Computed values

formula  method  remark  result
MgO(100)/Cu2CdGeTe4(001) interface  r2SCAN+rVV10  -  work of separation 0.413 J/m²; shortest distance across 2.04 Å; interface dipole -0.800 eV
PrCd(111)/Re(0001) interface  r2SCAN+rVV10  -  work of separation 2.80 J/m²; shortest distance across 2.81 Å; contact potential -1.44 eV
MgO(100)/SnF4(001) interface  r2SCAN+rVV10  -  work of separation 0.388 J/m²; shortest distance across 2.20 Å; interface dipole -1.75 eV
CaF2(111)/Lu2Si2O7(110) interface  r2SCAN+rVV10  -  work of separation 1.26 J/m²; shortest distance across 2.13 Å; interface dipole -0.769 eV
NiAl(110)/Fe(110) interface  r2SCAN+rVV10  -  work of separation 4.65 J/m²; shortest distance across 2.51 Å; contact potential -0.134 eV
HoMg(110)/SrIn2O4(101) interface  r2SCAN+rVV10  this method failed a lab check: work of separation  work of separation 2.86 J/m²
Cmcm ZrSi2(001) on Pnnm PtO2(010)  r2SCAN+rVV10  this method failed a lab check: work of separation  work of separation 5.58 J/m²
I4/mcm Ni2B(101) on I-42d AgGaS2(110)  r2SCAN+rVV10  this method failed a lab check: work of separation  work of separation 1.90 J/m²
HfO2(110) (polar orthorhombic hafnia type)/NiAl(110) interface  r2SCAN+rVV10  this method failed a lab check: a work of adhesion's change between two substrates  work of separation 1.71 J/m²; work of adhesion (at most twice the metal's surface energy) 1.71 J/m²; contact angle 98.3 degrees
YPd3(100)/BaH2(100) interface  r2SCAN+rVV10  this method failed a lab check: work of separation  work of separation 1.99 J/m²
Pm-3m NiAl(110) on I4/mmm Ba2ZnN2(001)  r2SCAN+rVV10  this method failed a lab check: work of separation  work of separation 1.01 J/m²
KSmS2(10-14)/GaAs(110) interface  r2SCAN+rVV10  -  work of separation 0.532 J/m²; shortest distance across 2.44 Å; interface dipole -1.32 eV